r²SCAN+rVV10 run on Ba-doped monoclinic HfO2 (P21/c) with Ba on 6.25% of cation sites and charge-compensating vacancies on 3.12% of O sites, epitaxially strained to the (001) plane of the polar phase at -2% biaxial strain, in its own lowest-energy orientation, single Hf30Ba2O62 SQS (remark: the monoclinic phase is strongly distorted) finished: mean Born effective charge on Ba atoms = 2.86 e, mean Born effective charge on Hf atoms = 5.13 e, mean Born effective charge on O atoms = -2.57 e
ωB97M-V/C-PCM//B3LYP-D4 with no outer waters run on ligand-exchange equilibrium [SiO(OH)3]⁻ + C6H6O ⇌ [SiO(C6H5O)(OH)2]⁻ + H2O in water, ligand, in any protonation state: phenolate (remark: not checked against measurements, and ωB97M-V/SMD's mean absolute error on binding constants is 9.3 log units) finished: log K at 25 °C = -2.2
LDA on r²SCAN+rVV10 geometries run on ferroelectric Pca2_1 Hf0.5Zr0.5O2(001) film sandwiched between N-terminated TiN(111) electrodes under short-circuit conditions, 8 cation planes thick, ordered alloy, rock-salt TiN strained to fit the film, abrupt single-domain model, polarization counted from cubic fluorite, with 1 O added for each outermost cation at its top interface (remark: not checked against measurements; an electrode reconstructed) finished: areal energy difference ΔE/A (polarised up minus polarised down) = 0.31 J/m²
r²SCAN run on a-In–Ga–Zn–O with cation ratio In:Ga:Zn = 3:2:1, O atom (bonded to 2 In and 1 Ga; 3.98 Å from the defect) at an O vacancy (charge +2; the missing O was bonded to 1 In, 2 Ga and 1 Zn; nearest metals Zn at 2.4 Å, Ga at 2.5 Å, In at 2.8 Å, Ga at 2.9 Å and Ga at 3.5 Å) (remark: not checked against measurements; a learned potential made the glass; without the cell's charged background, about 0.2 eV higher per unit of positive charge; with the core hole its sign may differ) finished: O 1s binding energy shift in the initial-state approximation, relative to the O mean in the pristine film = -0.40 eV, O 1s binding energy shift in the initial-state approximation, relative to the same atom without the defect = 0.24 eV
HSE06-D3(BJ)//r²SCAN+rVV10 with a CCSD(T) cluster correction run on H-covered Si(001)-2×1, reaction GeH3SiH3(g) + H* → GeH3* + SiH4(g) (exchange with a surface group; the molecule's Ge atom gives one of its own H atoms to the leaving group, and takes the surface's) at a surface Ge atom next to Si, 2.36 nm² cell (remark: not checked against measurements) finished: activation energy from the adsorbed state = 1.66 eV, energy of the transition state with respect to the infinitely separated reactants = 1.17 eV, E(TS) − E(adsorbed products) = 2.01 eV, overall energy barrier including desorption (largest rise from any state to a subsequent one) = 1.66 eV
RPBE run on lone Pt adatom at a step of Ta(110) whose edge runs along a close-packed row (remark: the same calculation in r2SCAN+rVV10 missed its lab check on metal adatoms) finished: adsorption energy at the base of the step, with respect to an isolated atom (negative means binding) = -6.788 eV
HISS run on O vacancy near the nitrided SiO2/Si(001) interface, distance to interface 1 = 4.0 Å, in a-SiO2, Si coordination number 2 (remark: one site in one model; a metastable level in HSE06; the same calculation in HSE06 missed its lab check) finished: energy of the +2/+1 charge transition level above the valence-band maximum of silicon = 0.36 eV
rev-vdW-DF2 run on MoO2Cl2* → MoOCl2* + O* on the Si-terminated Mo3Si(110) surface with 7.4 CH3/nm² preadsorbed, surface cell area 1.35 nm² (remark: this method missed its lab check on clean surfaces' barriers; the layer has a lower arrangement that the search missed; the barrier may be far too high, as the path may not begin at the reactant's lowest pose; the layer rearranges into a higher form than its reference, and a lower one may exist; the barrier may be far too high, as the top wasn't joined to the reactant; no saddle, as the path falls straight to the products) finished: E_max of the proposed path vs. gas-phase reactant = -0.52 eV
B3LYP-D4/C-PCM run on fourth intermediate in the aqueous cleavage of the Si-Si bond of SiF3-SiF3 (a cluster model of silicon) by F⁻, 3 further explicit waters, etchant at 1 mol/L, associative path; at this point: with the bond broken and a new group on the center finished: Si–Si_LG distance (LG: leaving group) = 5.443 Å, interatomic distance between Si and O in the new bond = 1.677 Å, angle subtended at the central atom by the added group and the leaving group = 59 degrees
r²SCAN run on GaAlAs2:C (P-4m2, [C] = 3.4×10²⁰ cm⁻³, 1.56% of As sites), periodically doped ordered alloy, neutral impurities, r2SCAN cell parameters from before doping, excluding SOC (remark: not checked against measurements) finished: rms hole–impurity matrix element times supercell volume at momentum transfer 0.48 Å⁻¹, 0.17 eV from the band edge = 9 eV Å³
r²SCAN+rVV10 run on one NH3 molecule on a suspended 1H-MoS2 monolayer with a nanopore of one ring, three Mo and three S columns missing (remark: r2SCAN+rVV10 missed its lab check on the few such cases measured; the empty sheet may be in a higher spin state; one such state, which may not be the lowest) finished: energy of the chemisorbed state relative to the free gas molecule = -2.17 eV
RPBE-D3//r²SCAN+rVV10 run on Zr(NEtMe)4 adsorbed on Ge(100)-(2×1), with one OH and one H on each dimer, and every OH on the same side of the row, coverage 0.39 per nm², reacted: ZrC12H33N4 (with H from the surface, on O) (remark: not checked against measurements; other products may be lower) finished: adsorption energy of the reacted state relative to the gas-phase molecule (negative if exothermic) = -2.36 eV
PBEsol run on bare Pt(111), band of the Mo-Cl stretch of Cl bonded to Mo (one mode per cell) at the reacting site after the step MoO2Cl2 → MoO2Cl* + Cl*, 1.1 nm² cell (remark: the product may have lower forms) finished: average bond length for the stretching mode = 2.245 Å
r²SCAN run on ScAl (space group Pm-3m, no. 221), sodium diffusion by exchange with a vacancy, Al-substitutional, in a pair with V_Al, rich limits at Δμi = 0 or zero vacancy formation energy, whichever is reached first, without other compounds (remark: this method missed its lab check; the whole cell distorts, so it may depend on the cell's size; an upper bound; diffusion in real samples may be far faster) finished: activation energy for diffusion including vacancy formation in the scandium-rich limit = 3.38 eV, activation energy for diffusion including vacancy formation in the aluminum-rich limit = 4.37 eV
HSE06 run on sinoite (disilicon dinitride oxide), scandium substituting for silicon, charge +1, spin 1, about C1 symmetry, nucleus: N with 2 Si at 1.75 to 1.76 Å and 1 Sc at 2.17 Å, with the most spin finished: net p-electron spin within the atom's projector augmented-wave sphere = 0.512 electrons
r²SCAN+rVV10 run on β-Si3N4(0001) with 6.0 NH2 and 6.0 NH per nm², band of the bend of NH bonded to two Si (the higher in wavenumber of 2 such; one mode per cell) at the reacting site before the step N-H* + Ru(EtCp)(dmpd) → N-Ru(EtCp)* + Hdmpd (dmpd = 2,4-dimethylpentadienyl), 1.5 nm² cell (remark: such values missed their lab check in r2SCAN+rVV10) finished: band position (harmonic approximation) = 1213 cm⁻¹, harmonic frequency with H replaced by D = 1017 cm⁻¹